* F6 Fe1 Ga1 In1 (C2), ↑↑ spin arrangement: PBEsol lattice constant a 5.379 Å, lattice constant b 9.289 Å, density 4.065 g/cm³, mean distance to the nearest neighbour 2.018 Å
* Bi1 Pb1 Rb1 (P6_3mc), ε_biax = +3% in the (11-20) plane: PBEsol (remark: doubtful: the gap is so narrow that the bands may be crossed or inverted) theoretical band gap 0.09 eV
* Hf1 Pt3 (Pm-3m), in the CrPt3 lattice: PBEsol bulk modulus 402 GPa
* Ca1 S2 Sn1 (P4/mmm): mBEEF theoretical band gap 0.00 eV
* B1 neptunium monosulfide, ε_biax = +1.6% in the (001) plane: SevenNet-0 (machine-learned potential) (remark: without LO-TO splitting) highest zone-center phonon frequency 214 cm-1
* strontium hexafluorozirconate (R-3): HSE06 theoretical band gap 9.38 eV
* C20H8Br2Mn2O8S2 (P-1): rVV10 (remark: doubtful) mean electron effective mass 3.61 m_e
* Pt5 Zn3 (Cmmm), uniaxially strained by -1% along [001]: MACE-MPA-0 (machine-learned potential) volume 14.8 Å³/atom
* Ca1 O4 Ru1 (I4_1/amd): MACE-MPA-0 (machine-learned potential) lowest optical phonon at the zone centre (negative if imaginary) 78.43 cm⁻¹
* CV2 (P-3m1), +2.4% uniaxial strain along [0001]: rMS-RPBEl density of states within about 0.2 eV of the Fermi level 0.400 states/eV per atom, mean Fermi velocity 2.310 10⁵ m/s
* 2H-cuprous chromite, up-up-down-down antiferromagnetic order: LDA+U theoretical band gap 1.91 eV; vs lab value: CuCrO2 (R-3m): band gap 3.2 eV
* SrSO (Imm2): MS1 volume 21.7 Å³/atom
* Ir1 Ni1 P1 (P4/nmm): PBEsol bulk modulus 271 GPa
* Cr1 Ga2 Pr2 (C2/m): PBE formation energy -0.29 eV/atom
* YRu2Cd3 (P6/mmm), at 10 GPa: HSE06 density of states within about 0.2 eV of the Fermi level 0.721 states/eV per atom
* C1 N1 Ti2 (C2/m): r2SCAN lattice constant a 10.05 Å, lattice constant b 3.029 Å, lattice constant c 5.251 Å, density 5.142 g/cm³, mean distance to the nearest neighbour 2.131 Å, β of the conventional cell 100.1 °